formula & system & theory & remark & log10(k_rev/s⁻¹) with zero-point energy correction at 125 °C & log10(k_rev/s⁻¹) with zero-point energy correction at 400 °C \\
\hline
SiO2/Si0.5Ge0.5(001) strained to Si & Si dangling bond (backed by two Si and one Ge, a centre of the Pb family) near the interface, 0.9 Å into the Si0.5Ge0.5 from interface 1, total charge 0, reaction: Si• + H2O → Si-OH + H & r2SCAN+rVV10 + transition-state theory with a kT/h prefactor & one path at one site in one model; the bonds that change differ from those named; the released atom ends up bonded, not free; may include a change elsewhere in the stack; not checked against measurements & -0.1 & 5.4 \\
dangling bond on a twofold-coordinated N atom (two Si neighbors) close to the SiO2/Si3N4 interface & 4.9 Å into the amorphous Si3N4 from interface 1, total charge +1, reaction: N-H → bare N + H on a nearby anion & r2SCAN + transition-state theory with a kT/h prefactor & one path at one site in one model; the products have a lower arrangement; not checked against measurements & 7.5 & 9.9 \\
SiO2 on Si0.75Ge0.25(110) strained to Si & Si dangling bond (backed by three Si, a centre of the Pb family) near the interface, 0.7 Å into the Si0.75Ge0.25 from interface 2, total charge 0, reaction: Si-H + H2O → Si-OH + H2 & HISS + transition-state theory with a kT/h prefactor & one path at one site in one model; the bonds that change differ from those named; the products have a lower arrangement; not checked against measurements & -1.6 & 4.5 \\
Ga dangling bond back-bonded to three As atoms near the HfO2/GaAs(110) interface & 1.0 Å into the GaAs from interface 1, the upper (110) face of GaAs against HfO2, total charge 0, reaction: Ga• + H2O → Ga-OH + H & RPBE + transition-state theory with a kT/h prefactor & one path at one site in one model; the released atom ends up bonded, not free; may include a change elsewhere in the stack; not checked against measurements & -0.2 & 5.4 \\
SiO2 layer on Si(001) & Si dangling bond (backed by three Si, a centre of the Pb family) near the interface, 0.9 Å into the Si from interface 1, total charge 0, reaction: Si-F + H2O → Si-OH + HF & HISS + transition-state theory with a kT/h prefactor & one path at one site in one model; the products have a lower arrangement; not checked against measurements & 2.2 & 6.8 \\
V_O defect in the interface region of Al2O3 on GaN(0001) & 2.9 Å into the amorphous Al2O3 from interface 2, the N face, (000-1), of GaN against Al2O3, total charge +1, reaction: H in the O vacancy → the vacancy + H on a nearby anion & r2SCAN + transition-state theory with a kT/h prefactor & one path at one site in one model; the products have a lower arrangement; not checked against measurements & 10.2 & 11.6 \\
an O vacancy near the interface of La-doped HfO2/SiO2 on Si(001) & 0.3 Å into the amorphous SiO2 from interface 3, the second interface of SiO2 with HfO2, total charge 0, reaction: the O vacancy + H2 → 2 H on its cations & r2SCAN+rVV10 + transition-state theory with a kT/h prefactor & one path at one site in one model; not checked against measurements & -2.1 & 4.2 \\
V_O defect in the interface region of Al2SiO5 on GaN(0001) & 0.8 Å into the amorphous Al2SiO5 from interface 1, the Ga face, (0001), of GaN against Al2SiO5, total charge 0, reaction: the O vacancy + H2 → 2 H on its cations & RPBE + transition-state theory with a kT/h prefactor & one path at one site in one model; not checked against measurements & -1.8 & 4.4 \\